First-principles data

## gallium zinc oxide (amorphous, 2 Ga per 1 Zn), O atom (bonded to 1 Ga and 3 Zn; 3.05 Å from the defect) at interstitial H (charge +1; as a hydroxyl; nearest metals Ga at 2.3 Å, Zn at 2.6 Å, Zn at 2.6 Å, Ga at 3.0 Å and Zn at 3.3 Å)
HSE06 on r²SCAN geometries results
remark: such values missed their lab check; a learned potential made the glass
electric quadrupole coupling constant C_Q of the O-17 nucleus: -1.27 MHz

## amorphous In-Ga-Zn oxide (In:Ga:Zn = 2:1:3), O atom (bonded to 1 In, 1 Ga and 1 Zn at 1.82 to 2.08 Å), defect-free, quenched sample 4
LAK on r²SCAN geometries results
remark: such values missed their lab check; a learned potential made the glass
electric quadrupole coupling constant C_Q of the O-17 nucleus: 4.60 MHz

## amorphous In-Zn oxide (In:Zn = 5:1), O atom (bonded to 3 In and 1 Zn; 2.79 Å from the defect) at an O vacancy holding one H (charge +1; as H on metal; the missing O was bonded to 4 In; nearest metals In at 2.1 Å, In at 2.2 Å, In at 2.2 Å, In at 2.4 Å and In at 3.8 Å)
HSE06 on r²SCAN geometries results
remark: such values missed their lab check; a learned potential made the glass; includes a lasting rearrangement of the glass
electric quadrupole coupling constant C_Q of the O-17 nucleus: 3.07 MHz

## amorphous In-Ga-Zn-O (In:Ga:Zn = 2:3:1), O atom (bonded to 1 In and 2 Ga at 1.84 to 2.19 Å), defect-free, melt-quenched sample 6
r²SCAN with semicore states results
remark: such values missed their lab check; a learned potential made the glass
electric quadrupole coupling constant C_Q of the O-17 nucleus: 4.98 MHz

## amorphous In-Ga-Zn-O (In:Ga:Zn = 3:2:1), O atom (bonded to 3 In and 1 Zn at 2.07 to 2.29 Å), defect-free, melt-quenched sample 6
r²SCAN with semicore states results
remark: such values missed their lab check; a learned potential made the glass
electric quadrupole coupling constant C_Q of the O-17 nucleus: 1.97 MHz

## gallium zinc oxide (amorphous, 1 Ga per 1 Zn), O atom (bonded to 1 Ga and 2 Zn at 1.82 to 1.95 Å) (the highest in coupling of 3 such), defect-free, melt-quenched sample 5
LAK on r²SCAN geometries results
remark: such values missed their lab check; a learned potential made the glass
electric quadrupole coupling constant C_Q of the O-17 nucleus: 4.49 MHz

## a-Ga2O3, O atom (bonded to 3 Ga; 3.11 Å from the defect) at an O vacancy (charge +2; the missing O was bonded to 4 Ga; nearest metals Ga at 2.0 Å, Ga at 2.1 Å, Ga at 2.5 Å, Ga at 2.7 Å and Ga at 3.1 Å)
LAK on r²SCAN geometries results
remark: such values missed their lab check; a learned potential made the glass
electric quadrupole coupling constant C_Q of the O-17 nucleus: 4.86 MHz

## underdense amorphous InGaZnO4 of density 4.75 g/cm³, O atom (bonded to 3 In and 1 Zn; 3.91 Å from the defect) at an O vacancy (charge +2; the missing O was bonded to 1 In, 1 Ga and 2 Zn; nearest metals Zn at 1.9 Å, Ga at 2.2 Å, In at 2.6 Å, Zn at 2.7 Å and Zn at 3.0 Å)
LAK on r²SCAN geometries results
remark: such values missed their lab check; a learned potential made the glass; includes a lasting rearrangement of the glass
electric quadrupole coupling constant C_Q of the O-17 nucleus: 2.44 MHz